When Ra₂BiO₃I in P4/nmm, tetragonal is calculated with r2SCAN+rVV10, the magnetic moment is 0.0 μB per atom.

We ran r2SCAN on radium nickel manganese oxide (RaNiMn₂O₆) in C2/m, monoclinic (remark: the magnetic order is undecided) and found that its magnetic moment is 0.4 μB per atom.

We ran r2SCAN on titanium manganese phosphide (TiMnP) in P6̄2m, hexagonal and found that its magnetic moment is 0.2 μB per atom.

When Al₂VBO₆ in Pnma, orthorhombic is calculated with r2SCAN+U, the magnetic moment is 0.0 μB per atom.